Calculated properties

L11 PtCu, chromium-for-copper substitution, 1 out of 16 | r2SCAN meta-GGA | mean density of states in a window of roughly ±0.4 eV centred on EF: 0.514 states/eV per atom | spin polarization near the Fermi level: 9.56 % | largest atomic spin magnetic moment: 3.315 μ_B
TiCoNi2 in P4/mmm, Fe substituting for Ni, 1 in 16 | DFT (PBEsol) | mean density of states in a window of roughly ±0.4 eV centred on EF: 0.819 states/eV per atom | spin polarization near the Fermi level: -38.06 % | net spin magnetisation per cell: 7.845 μ_B | largest atomic spin magnetic moment: 1.949 μ_B
monoclinic HfTaPtS6 in Cm | BEEF-vdW | mean density of states in a window of roughly ±0.4 eV centred on EF: 0.418 states/eV per atom
tetragonal Ti4AgAl5 in P4/mmm, neutral titanium monovacancy (site 2 of 2), 40-site supercell | vdW-DF3-opt1 | mean density of states in a window of roughly ±0.4 eV centred on EF: 0.709 states/eV per atom
hexagonal americium(III) chloride (AmCl3) in P63/m, neutral lithium in an interstitial position, 24-site supercell | r2SCAN meta-GGA (remark: doubtful: the cells may be in different spin or electronic states, so their differences needn't come from the stated change) | mean density of states in a window of roughly ±0.4 eV centred on EF: 0.475 states/eV per atom
monoclinic TaNb4Si3 in C2/c, neutral tantalum-on-niobium antisite defect, 32-site supercell | HISS | mean density of states in a window of roughly ±0.4 eV centred on EF: 0.394 states/eV per atom
trigonal ScPdP in P31m, neutral scandium-on-palladium antisite defect, 27-site supercell | OFR2 | mean density of states in a window of roughly ±0.4 eV centred on EF: 0.398 states/eV per atom
orthorhombic ScPt2 in Fddd | r2SCAN meta-GGA | mean density of states in a window of roughly ±0.4 eV centred on EF: 0.334 states/eV per atom